Within PET-MAD-S 1.6 (machine-learned potential), Si5GeP8 (Cc) is found to have an E_f of 0.00 eV atom⁻¹.
Within PBEsol, half-Heusler ThPtSn is found to have an E_f of -1.06 eV atom⁻¹.
Within LAK, Ga3As2Sb (Cm) (remark: doubtful: it includes the strain energy of another functional's geometry) is found to have an E_f of -0.37 eV atom⁻¹.
In2PBr (Ima2) was studied in PBEsol, where its E_f equals -0.20 eV atom⁻¹.